Formula, Space group, Case, Theory, Result
NiAs-type TiS, -, +1.5% uniaxial strain along [11-20], SevenNet-0 (machine-learned potential), softest optical mode frequency at q = 0 (negative if unstable) 172.7 cm-1
fluorite-type PbF₂, -, -, RPBE, softest optical mode frequency at q = 0 (negative if unstable) 68.07 cm-1
Zr₂GeSiS₂, P4̄m2, -1.6% biaxial strain in the (001) plane, PET-OMat-S (machine-learned potential), softest optical mode frequency at q = 0 (negative if unstable) 128.9 cm-1
HfZrN2, P4/mmm, on the lattice of HfTiN2, PBE, softest optical mode frequency at q = 0 (negative if unstable) 190.2 cm-1
zinc-blende InAs, F-43m, +1.5% uniaxial strain along [111], PBE, softest optical mode frequency at q = 0 (negative if unstable) 197.3 cm-1
NbAl, Cmmm, -, r2SCAN, softest optical mode frequency at q = 0 (negative if unstable) 185.7 cm-1
hexagonal ZnSe, -, -, PBE, softest optical mode frequency at q = 0 (negative if unstable) 52.59 cm-1
β-tridymite SiO₂, -, -0.8% uniaxial strain along [0001], non-SCC DFTB (tight binding), softest optical mode frequency at q = 0 (negative if unstable) -113.9 cm-1
Sr₂RuO₂S₂, I4/mmm, -, MACE-MPA-0 (machine-learned potential), softest optical mode frequency at q = 0 (negative if unstable) 81.44 cm-1
CdAl2S4, Fd-3m, on the lattice of CdAl2Se4, PBE, softest optical mode frequency at q = 0 (negative if unstable) 78.57 cm-1; one-third of the trace of the high-frequency dielectric tensor 6.926; directionally averaged long-wavelength refractive index 2.632; refractive index difference n_e − n_o 0.000
La₂NiSiO₆, P4/mmm, -, SevenNet-0 (machine-learned potential), softest optical mode frequency at q = 0 (negative if unstable) -195.4 cm-1
ZrW₅N₆, P3̄1m, -, PBE, softest optical mode frequency at q = 0 (negative if unstable) 82.38 cm-1
Mg₂SnGeO₆, R3, -, MACE-MPA-0 (machine-learned potential), softest optical mode frequency at q = 0 (negative if unstable) 159.3 cm-1
RhPtAl₂, P4/mmm, -1.5% biaxial strain in the (001) plane, PBEsol, softest optical mode frequency at q = 0 (negative if unstable) 105.3 cm-1
InGaSTe₂, -, freestanding sheet, PET-OMAD-S (machine-learned potential), softest optical mode frequency at q = 0 (negative if unstable) 25.47 cm-1
Fe2PtPdNi8, Pm, -, SevenNet-l3i5 (machine-learned potential), softest optical mode frequency at q = 0 (negative if unstable) 74.81 cm-1